Calculated properties

reaction Ru(chd)* → Ru(cyclo[CH2CHCHCHCHCH])* + H* on Ru(0001), chd: 1,3-cyclohexadiene by harmonic transition-state theory on optB88-vdW//rev-vdW-DF2 (remark: the same calculation in rev-vdW-DF2 missed its lab check on barriers; the barrier may be too low, as DFT didn't follow the whole path) => log10 kf(200 °C) in s⁻¹ 7.8, log10 kf(300 °C) in s⁻¹ 8.8, log10 kf(400 °C) in s⁻¹ 9.5, log₁₀(k_−1/s⁻¹), reverse step, per site with θ = 1 for each reacting adsorbate, T = 300 °C 5.6